Simulation summary

Compound	Space group	System	Functional	Remark	Result
2H-TaS2	P63/mmc	+1.5% uniaxial strain along [11-20]	BEEF-vdW	-	electronic DOS in a window of about ±0.2 eV centered on the Fermi energy 0.821 states/eV per atom; ΔE vs. the undeformed cell 2.154 meV/atom; applied uniaxial stress (σ > 0 for tension) 2.237 GPa
FrInO2	I-42d	+2% [100] uniaxial strain	PBEsol	-	static relative permittivity 14.2
ordered Cs0.5Na0.5CdSb	P-3m1	-	LAK	doubtful: it includes the strain energy of another functional's geometry	ΔH_f -0.46 eV per atom
ZnSiN2	R3m	-	PBEsol+U	-	theoretical energy gap 1.12 eV